Simulation summary

crystal	system	theory	Wiberg bond index of the Ta–N bond to the leaving group	IAO partial charge of the central Ta [e]	IAO partial charge of the leaving nitrogen atom [e]
the second transition state in the aqueous cleavage of the Ta-N bond of TaO(OH)2-NHTaO(OH)2 (a cluster model of the oxidised surface of a nitride of Ta) by HCl	3 further explicit waters, etchant at 1 mol/L, its parts already together, a path on which the metal first binds the new group; at this point: Ta-N breaks and H transfer	ωB97M-V/SMD//B3LYP-D4	0.04	1.84	-0.91